DFT results

We ran DFT (r2SCAN) on a Ga atom (neighbours O at 1.82, 1.82 and 1.85 Å; nearest metal Ga at 2.90 Å; 2.4 Å from the defect) at an O vacancy holding one H (charge 0; as H on metal; the missing O was bonded to 1 In, 1 Ga and 1 Zn; nearest metals Zn at 1.7 Å, In at 2.0 Å, Ga at 2.4 Å, Ga at 3.4 Å and Ga at 3.6 Å) in a-InGaZnO4 model prepared by cooling at 3 K/ps (remark: not checked against measurements; a learned potential made the glass; this method's Ga and In couplings were 30 to 70% too small in two measured radicals; the isotropic part lacks core polarization; this form is never the stable one in HSE06) and found that its isotropic ⁶⁹Ga hyperfine coupling is 735 MHz, its principal ⁶⁹Ga hyperfine value (smallest in size) is 686 MHz, its principal ⁶⁹Ga hyperfine value (middle in size) is 694 MHz and its principal ⁶⁹Ga hyperfine value (largest in size) is 825 MHz.

When the aqueous cleavage of the Si-O bond of Si(CH3)(OH)2-OSiH3 (a cluster model of a low-k organosilicate) by HF with acetic acid (3 further explicit waters, etchant at 1 mol/L, its parts already together, associative path) is calculated with PBE0-D3(BJ)/SMD//B3LYP-D4 (remark: this method missed its lab check; in ωB97M-V/SMD it lies below a neighboring minimum, so is no barrier from that side), the Gibbs energy of the second transition state relative to the separated reactants (H transfer, 25 °C) is 48.4 kJ/mol.

We ran RPBE on Sn at the coincidence-site-lattice (CSL) interface of Cu(111) and trigonal Ta2N(0001) with Ta termination (one solute atom per 0.72 nm², matched at 13:9 surface cells, rotated by 13.9°, Ta2N strained by -1.2% and -1.2%) (remark: the same calculation in r2SCAN missed its lab check; an idealized interface, with no sites tried inside the Ta2N; the conductor would break within itself first) and found that its Rice-Wang change in the work of separation per solute atom (negative if embrittling) (solute on the Cu fracture surface) is -0.85 eV.

When N on O's site in amorphous In-Ga oxide (In:Ga = 1:1) (mean over sites) is calculated with DFT (r2SCAN) (remark: a learned potential made the glass; not checked against measurements, and a related check on crystals missed), the transition level above valence band (+1/-1) is 1.03 eV.

When the reaction of CH3C(O)OOH with SiH2F(GeH3) in water to give CH3COOH and SiH2F(OGeH3) (undissociated molecules at 1 mol/L in pure water, no explicit solvent) is calculated with ωB97M-V/SMD//B3LYP-D4 (remark: checked against only a few measurements), the Gibbs energy of reaction at 25 °C is -468.2 kJ/mol and the electronic energy of reaction is -474.7 kJ/mol.

We ran rev-vdW-DF2 on Mn in place of one Ir atom 2.2 Å below the Ir(111) surface and found that its height of Mn above the clean surface's top atoms is -2.17 Å, its displacement of Mn from the lattice site is 0.01 Å, its distance from Mn to the nearest Ir is 2.64 Å, its Bader charge of Mn is 0.84 e, its change in the slab's magnetic moment is 2.2 μB and its largest displacement of a host atom is 0.05 Å.

We ran B2GP-PLYP-D3(BJ)//ωB97X-D3(BJ) on gaseous CCl3Br (name: bromotrichloromethane) (remark: not checked against measurements) and found that its adiabatic ionization energy (the cation is in loosely held pieces) is 9.99 eV, its adiabatic electron affinity is 1.44 eV and its anion vertical detachment energy is 3.06 eV.

We ran ωB97M-V//ωB97X-D3(BJ) on the gas-phase fragmentation of B(CO) into atomic boron and CO (remark: not checked against measurements) and found that its bond dissociation energy at 0 K is 0.94 eV.